Formula; Symmetry; System; Functional; Remark; Result
gas-phase dissociation SiCl(OMe)⁺ → SiCl⁺ + OCH3; -; -; ωB97M-V//ωB97X-D3(BJ); not checked against measurements; dissociation energy at 0 K 2.79 eV
Br adsorbed on clean Si(100)-p(2×2) with tilted dimers, 6.8 atoms/nm²; -; in-plane supercell area: 1.18 nm2; r2SCAN+rVV10; from a provisional projection; "arithmetic mean of the Br-Si ICOHP over added Br atoms bonded to 1 Si -6.51 eV; mean Br-Si bond order (ICOBI) for added Br bonded to 1 Si 0.95"
t-phase ZrO₂ (space group P42/nmc) with 3.12 cation% Sc and 3.12 cation% V; -; 0 GPa, Zr₃₀ScVO₆₄ quasirandom supercell, single configuration; r2SCAN+rVV10; -; "ECN of Sc 6.7; mean bond length around Sc 2.176 Å; ECN of Zr 6.7; mean bond length around Zr 2.152 Å; ECN of V 4.0; mean bond length around V 1.741 Å"
CH₃CHCH₂ adsorbed on the Mo (321) facet; -; -; detailed balance with unit sticking on optB88-vdW//rev-vdW-DF2; the same calculation in rev-vdW-DF2 missed its lab check on binding energies; "log10 k_des (s⁻¹) at 200 °C -0.3; log10 k_des (s⁻¹) at 300 °C 2.8; log10 k_des (s⁻¹) at 400 °C 4.9"
monoclinic HfO₂; -; oxygen self-interstitial, charge -1, spin 1/2, about C1 symmetry, nucleus: Hf with 8 O at 2.05 to 2.37 Å, 2.35 Å from the atom with the most spin; HSE06 hybrid DFT; this charge is never the stable one; "Voronoi spin population of the atom -0.004 electrons; d-orbital spin population in the atom's PAW sphere -0.004 electrons"
zinc-blende Ge₀.₅Si₀.₅; -; Ge vacancy, ordered model, q = +2, n_def = 1×10²⁰ cm⁻³, without phonon-carrier scattering; HSE06 (partly with r2SCAN force constants) + T-matrix and Boltzmann transport; "the same calculation in r2SCAN missed its lab check on dopants that give free carriers; from a small supercell, whose images affect the defect strongly; the real, disordered material conducts heat much less well; a lower structure may have been missed; this charge state may not be the stable one; rough, as an atom is too loosely held to be harmonic"; "phononic thermal conductivity k_ph at 200 K 28.7 W m⁻¹ K⁻¹; phononic thermal conductivity k_ph at 400 K 19.4 W m⁻¹ K⁻¹; phononic thermal conductivity k_ph at 600 K 15.7 W m⁻¹ K⁻¹"
amorphous In-Ga-Zn oxide (In:Ga:Zn = 3:1:1); -; 42 In atoms, defect-free, quenched sample 2; HSE06 on r2SCAN geometries; "such values missed their lab check, which had only other elements; a learned potential made the glass"; "mean absolute ¹¹⁵In NQCC (C_Q) over all In nuclei 217 MHz; average absolute ¹¹⁵In NQCC (C_Q) across the 15 sites bonded to 5 O atoms 234 MHz; average absolute ¹¹⁵In NQCC (C_Q) across the 25 sites bonded to 6 O atoms 209 MHz"
gaseous AlH2(NH2)⁺; -; doublet, cation of: amidodihydridoaluminium; ωB97X-D3(BJ); -; "Hirshfeld charge q(Al) 0.77 e; Hirshfeld partial charge of each terminal H ligand at the Al center -0.09 e; amido ligand charge (Hirshfeld) 0.40 e; Hirshfeld spin density on Al 0.04; Hirshfeld spin population ρ_spin of each single-atom H substituent on the central Al 0.03; Hirshfeld spin population of the amido group 0.90"
the gas-phase dissociation LaH(NHMe)2⁺ (rearranged) → La(NHMe)2 + H⁺; -; -; ωB97M-V//ωB97X-D3(BJ); not checked against measurements; dissociation energy at 0 K 10.45 eV
S vacancy in free-standing monolayer 2H-MoS₂ under 4% biaxial tensile strain; -; -; rev-vdW-DF2; -; lowest-energy charge state for a mid-gap Fermi level 0.00 e
pair of neutral Ca and Sn atoms in vacuum; -; best candidate found for the electronic ground state; scalar-relativistic r2SCAN; -; "energy of the next electron configuration found above the lowest at 2 Å separation 0.06 eV; energy of the next electron configuration found above the lowest at 2.2 Å separation 0.18 eV; energy of the next electron configuration found above the lowest at 2.4 Å separation 0.31 eV; energy of the next electron configuration found above the lowest at 2.6 Å separation 0.44 eV"
TiCl₄ on clean β-Ga₂O₃(010); -; not dissociated, surface concentration 0.73E14 cm-2; ωB97M-V//r2SCAN+rVV10; "not checked against measurements; partly dissociated, with a bond stretched by over 18%; the surface is metastable, as it has a lower form; a bond of the surface opens"; energy of adsorption, negative when adsorption is favorable -3.47 eV
one Ni atom on free-standing pristine monolayer 1H-WSe2, at 2% biaxial tension; -; -; HSE06+rVV10 on r2SCAN+rVV10 geometries; not checked against measurements; energy barrier for passing through the monolayer from the landing site 1.07 eV
In-Ga-Zn oxide (amorphous, 3:1:2 metal atomic ratio); -; "O atom (bonded to 4 In; 2.10 Å from the defect) at an O vacancy (charge +2; the missing O was bonded to 3 In and 1 Zn; nearest metals Zn at 1.9 Å, In at 1.9 Å, In at 2.6 Å, In at 2.9 Å and In at 3.0 Å)"; r2SCAN meta-GGA; "such values missed their lab check; a learned potential made the glass"; "¹⁷O C_Q 3.02 MHz; asymmetry parameter η of the electric field gradient tensor 0.75"
the gas-phase dissociative electron attachment e⁻ + GaClI → GaI + Cl⁻; -; -; B2GP-PLYP-D3(BJ)//ωB97X-D3(BJ); not checked against measurements; thermochemical onset at 0 K -1.33 eV
Ru(CH3NC(CH2)NCH3)(Me-amd)(CO)2 adsorbed on Ru(10-11); -; Me-amd: N,N'-dimethylacetamidinate; optB88-vdW//rev-vdW-DF2; the same calculation in rev-vdW-DF2 missed its lab check; E_form (ref. Ru(s), CH₄(g), NH₃(g), H₂O(g), H₂(g)) 7.76 eV
interstitial Ga in a-SiCN:H with 39 at.% H; -; q = +1 e, Fermi level in mid-gap, arithmetic mean over the global-minimum sites of the cells; r2SCAN+rVV10 on r2SCAN geometries; "not checked against measurements; the glass is a bond-switching model; the glass settled further in some cells"; "solution energy with bulk gallium as the reference state 1.44 eV; solution energy relative to a free gallium atom -1.59 eV"
e + SiCl(OH)₂ → OH + SiCl(OH)+ + 2e (dissociative ionization, gas phase); -; -; B2GP-PLYP-D3(BJ)//ωB97X-D3(BJ); not checked against measurements; thermochemical onset at 0 K 12.76 eV
Ru(CH₃)Cl₃* dissociation to RuCl₃* + CH₃* on RuAl(100)-Al; -; -; r2SCAN+rVV10//rev-vdW-DF2; "this method puts whole depositions too far uphill; a bond is so stretched that an adsorbate may be little more than its pieces"; reaction energy E_rxn, non-interacting separate adsorbates 0.51 eV
N substituting for one Si atom at a depth of 3.4 Å in Si/Ti-terminated TiSi(210); -; axes b < c < a, N relaxes off the site; BEEF-vdW on rescaled rev-vdW-DF2 geometries; the same calculation in rev-vdW-DF2 missed its lab check on pure metals; "ΔE for host + NH₃(g) → host with N in place of one Si + 3/2 H₂(g) + Si(s) 1.24 eV; E_segr from a like site at 5.0 Å depth to this site (negative if exothermic) -0.36 eV"
sylvanite AgAuTe₄; -; r²SCAN geometry, b < a < c setting; r2SCAN + spin-orbit coupling + Boltzmann transport with a constant mean free path; "the same calculation in r2SCAN missed its lab check; without dispersion, so weakly bound layers or chains may lie too far apart; its Fermi surface is small, so slight doping could change this greatly; it has a gap, or nearly one, in some functional, so may be no metal; so anisotropic that a polycrystal's value can lie far from the mean"; ordinary ⟨R_H⟩ (295 K, B → 0, orientation average) 204 ×10⁻¹⁰ m³/C
SiC; P6₃mc; In substituting for Si at the C-core basal-plane 30° Shockley partial, 4H polytype, Burgers vector 1/3⟨1-100⟩, line along ⟨11-20⟩, glide plane (0001), core structure: glide set, with its core atoms paired along the line, one defect per 12.3 Å of line; HSE06 on r2SCAN geometries; the same calculation in r2SCAN missed its lab check in Si; "defect–dislocation interaction energy, attraction counted as positive, Fermi energy 0.46 eV above the valence band edge 1.49 eV; defect–dislocation interaction energy, attraction counted as positive, Fermi energy 2.39 eV above the valence band edge 0.92 eV"
In-Ga-Zn oxide (amorphous, 2:1:1 metal atomic ratio); -; "In atom (bonded to 4 O; to 5 O without the defect; 2.58 Å from the defect) at an O vacancy (charge 0; the missing O was bonded to 3 In and 1 Zn; nearest metals In at 1.8 Å, In at 2.0 Å, Zn at 2.1 Å, In at 2.6 Å and Ga at 3.3 Å)"; r2SCAN meta-GGA; "such values missed their lab check, which had only other elements; a learned potential made the glass"; "C_Q (e²qQ/h) of ¹¹⁵In -202 MHz; asymmetry parameter η of the electric field gradient tensor 0.70"
gas-phase negative-ion formation process AlCl + e⁻ → Cl + Al⁻; -; -; ωB97M-V//ωB97X-D3(BJ); not checked against measurements; thermochemical onset at 0 K 4.98 eV